Computed values

Crystal & System & Theory & Remark & Result \\
\hline
bond scission of adsorbed CH$_{3}$N that gives CH$_{3}$* and N* on ruthenium (10-11) & - & rev-vdW-DF2 & not checked against measurements & ΔE$_{rxn}$ (species adsorbed separately) -0.22 eV \\
clean AlN(10-10) surface & reaction AlCl3(g) → AlCl2* + Cl* (dissociative adsorption; AlCl2 goes to the N atom and Cl to the Al atom) at two bonded surface atoms (bare Al and bare N), 1.23 nm² surface cell & r2SCAN+rVV10 & - & Bader atomic charge Q(N) of the reacting atom in the transition-state structure -2.49 e; Bader atomic charge Q(Cl) of the reacting atom in the transition-state structure -0.84 e \\
clean (110) surface of tungsten & reaction AlCl3 → AlCl2* + Cl* at a full inhibitor layer of butanethiol (bound by BuSH → C4H9* + S* + ½ H2; 2.7 per nm²), 1.48 nm² slab cell, gas phase at 10 Pa & transition-state theory on r2SCAN+rVV10 & not checked against measurements; an unconfirmed saddle; the inhibitors move aside, over an unknown barrier; the product can fall back, so it assumes a further step that takes 1 s; with estimated vibrations & base-10 logarithm of the per-site net rate in s⁻¹ at 150 °C, assuming no competing reactions -0.4; base-10 logarithm of the per-site net rate in s⁻¹ at 250 °C, assuming no competing reactions -0.4; base-10 logarithm of the per-site net rate in s⁻¹ at 350 °C, assuming no competing reactions -0.3 \\
BH⁺ formation from gas-phase BHCl (e⁻ + BHCl → BH⁺ + Cl + 2e⁻) & - & CCSD(T)//ωB97X-D3(BJ) & not checked against measurements & thermochemical threshold at 0 K 14.06 eV \\